Computed values

1. Pd4Sn (Cmmm): PBEsol (remark: without LO-TO splitting) highest optical phonon frequency at Γ 218 1/cm
2. L12 ScAl3 (Pm-3m): TM electronic density of states near the Fermi level (within about 0.4 eV) 0.325 states/eV per atom
3. SrCuIn2Ge (I4mm): r²SCAN (remark: doubtful: two programs disagree under PBEsol) product of resistivity and electron mean free path along the c direction 51.92 10⁻¹⁶ Ω m²
4. Sc6ZnHg2Al3 (Cmmm): PET-OMAD-S (machine-learned potential) v_t (polycrystal) 2.486 km s⁻¹, θ_D from elastic constants 307.4 K
5. CaAuAgSi2 (F222): HSE06 electronic density of states near the Fermi level (within about 0.4 eV) 0.237 states/eV per atom
6. LaN2 (C2/c): r²SCAN+SOC electronic density of states near the Fermi level (within about 0.2 eV) 0.498 states/eV per atom
7. MAX-phase Ta2GaC, under uniaxial strain of -1.2% in the [1-100] direction: r²SCAN+SOC electronic density of states near the Fermi level (within about 0.2 eV) 0.376 states/eV per atom, strain energy per atom 1.616 meV atom⁻¹, σ (uniaxial, tension positive) -3.151 GPa
8. TiCuAg (I4mm): HSE06 electronic density of states near the Fermi level (within about 0.2 eV) 0.290 states/eV per atom, spin polarisation in the vicinity of the Fermi level 29.71 %, largest local magnetic moment (spin contribution) 0.582 μB
9. Cu3AsS4 (P-43m), under uniaxial strain of +1% in the [110] direction: WC electronic density of states near the Fermi level (within about 0.2 eV) 0.350 states/eV per atom
10. InGa2AsSb2 (P3m1), biaxially strained by -3.6% in the (0001) plane, cell otherwise fixed: LDA electronic density of states near the Fermi level (within about 0.2 eV) 0.100 states/eV per atom, strain energy per atom 32.20 meV atom⁻¹, avg. in-plane stress (+ = tension) -5.499 GPa
11. SrRuCdH6 (R3m): r²SCAN+D3(BJ)+SOC E_f -0.37 eV per atom
12. ScAgZnAl (F-43m): OFR2 ⟨v_F⟩ 8.171 10⁵ m/s
13. VMoSe3Te (P3m1): r²SCAN calculated band-gap energy 0.00 eV
14. NbWAsP (Imm2): PBEsol (remark: without LO-TO splitting) highest optical phonon frequency at Γ 413 1/cm
15. c-BP: r²SCANh calculated band-gap energy 1.96 eV [measured: band gap 2.0 eV (298 K)]
16. Pb2Sb2O4BrCl (Amm2), under uniaxial strain of +1.6% in the [001] direction: PBEsol lowest optical-branch frequency at the BZ center (negative for an imaginary mode) 59.34 1/cm, average electronic part of the relative permittivity 6.104, zero-frequency electronic refractive index (directional average) 2.471